Simulation summary

hydrogen atom bound to the bare palladium(111) surface, at an adsorbate coverage of 0.95 per square nanometre
functional: vdW-DF2
shortest bond from adsorbate H to surface Pd: 1.82 Å